crystal, space group, method, remark, result
ScCuAg₂, I-4m2, DFT-r2SCAN, -, volume 16.7 Å³/atom
SnGe₂Se₂S, Cmc2₁, r²SCAN+rVV10, -, electron density of states mass 1.9 m_e; effective density of conduction states at 300 K 6.8e+19 per cm³; distance to the next conduction band 0.70 eV; hole mass 0.78 m_e; hole density of states mass 0.81 m_e; effective density of valence states at 300 K 1.8e+19 per cm³
Sm₂FeN₃, Immm, DFT-r2SCAN, 4f levels left out, calculated band gap 0.73 eV
Y6Si2PSe3, C2/m, DFT-r2SCAN, -, interband ε2 (3 eV) 7.7; interband ε2 (5 eV) 7.0
Y₆Zn₅Ge, Cmmm, DFT-r2SCAN, -, permittivity at 633 nm (ε1) 1.7; permittivity at 633 nm (ε2) 22
MgAl, Pmma, DFT-r2SCAN, -, volume 18.8 Å³/atom
struvite (NH₄MgPO₄·6H₂O), -, r²SCAN+rVV10, -, hole mass (along b) 7.0 m_e; hole mass (along a) 47 m_e
ScNb2Mn9, C2/m, DFT-r2SCAN, -, plasma frequency 1.14 eV; rms Fermi velocity 1.11 ×10⁵ m/s; resistivity times mean free path 44.8 ×10⁻¹⁶ Ω m²; lowest plasma frequency 1.09 eV; highest plasma frequency 1.19 eV; resistivity times mean free path along best axis 40.0 ×10⁻¹⁶ Ω m²